Calculated properties

Q: What does PET-OMAD-S (machine-learned potential) give for Li2GeMoO6 (space group R-3) (at 2 GPa)?
A: The volume is 9 A^3/atom.

Task: estimate the LDA result for LiAgS (space group Cmcm).
Answer: S-wave velocity of the polycrystalline material 1.421 km/s and θD from elastic constants 184.2 K

Q: What does PBEsol give for Al5Ti3 (space group P4/mmm)?
A: The electronic density of states near the Fermi level (within about 0.2 eV) is 0.671 states/eV per atom.

Q: What does PBE+D3(BJ) give for Zn5SSe4 (space group R3m)?
A: The orientationally averaged effective hole mass (harmonic average) is 0.268 mₑ.

Task: estimate the HSE06@PBE result for Sn3ZnO4 (space group Pmm2) (-0.75% biaxial strain in the (001) plane).
Answer: computed band gap 0.9 eV

Task: estimate the PBEsol result for pyrochlore Nb2Hg2O7 (-0.5% biaxial strain in the (001) plane).
Answer: total energy per atom referenced to zero strain 0.484 meV/atom and mean in-plane stress (negative in compression) -1.279 GPa

Q: What does PBE+D3(BJ) give for NbSe2 (space group P-3m1) (on the lattice of NbS2)?
A: The mean nearest-neighbor separation is 2.556 Å and the ⟨d⟩ from the Se site to its 3 NNs is 2.556 Å.

Task: estimate the PET-OMat-S (machine-learned potential) result for AgMo (space group Pm-3m).
Answer: structural energy difference relative to the P21/m form 567.9 meV/atom